formula	system	theory	net spin on the atom (in its Voronoi cell) [electrons]
Si-I	substitutional Al impurity complexed with a substitutional Pt impurity, charge 0, spin 1/2, about C1 symmetry, nucleus: Si with 4 Si at 2.35 to 2.36 Å, 3.77 Å from the atom with the most spin	r2SCAN on HSE06 geometries	0.031